r²SCAN+rVV10 with HSE06 band edges gives Mg vacancy in MgPSeS2 (space group C2/m) (in the growth that favours it most) (remark: further charges may be stable) a ΔEf(q = +2) with the Fermi energy at the VBM of 1.25 eV, a ΔEf(q = +1) with the Fermi energy at the VBM of 1.34 eV, a ΔEf(q = 0) with the Fermi energy at the VBM of 1.91 eV, a ΔEf(q = -1) with the Fermi energy at the VBM of 2.75 eV and a ΔEf(q = -2) with the Fermi energy at the VBM of 3.97 eV. HSE06 hybrid DFT gives the point defect Sn_Bi in BiMg2O2(PO4) (space group No. 62) a (0/+) level relative to the valence band maximum of 1.79 eV, a (0/+) level's depth below the conduction band minimum of 3.29 eV, a (-/0) level relative to the valence band maximum of 2.56 eV and a (-/0) level's depth below the conduction band minimum of 2.52 eV. HSE06 hybrid DFT predicts that the point defect C_O in zircon-type ScPO4 (remark: further charges may be stable) has a (2+/4+) level relative to the valence band maximum of 1.91 eV, a (2+/4+) level's depth below the conduction band minimum of 4.79 eV, a (+/2+) level relative to the valence band maximum of 2.22 eV, a (+/2+) level's depth below the conduction band minimum of 4.48 eV, a (0/+) level relative to the valence band maximum of 2.75 eV and a (0/+) level's depth below the conduction band minimum of 3.95 eV. HSE06 hybrid DFT gives As on N's site next to interstitial F in wurtzite GaN (space group P63mc) (remark: As_N–F_i can rearrange into a lower defect) a metastable (-/0) level relative to the valence band maximum of 1.42 eV and a metastable (-/0) level's depth below the conduction band minimum of 1.78 eV.